Calculated properties

| formula | symmetry | theory | remark | mixing enthalpy with respect to C2 Ag2Al2SSe3 and C2 Ag2Ga2SSe3 [meV per atom] |
|---|---|---|---|---|
| Ag2AlGaSSe3 | P1 | BEEF-vdW | doubtful: it includes the strain energy of another functional's geometry | 1.614 |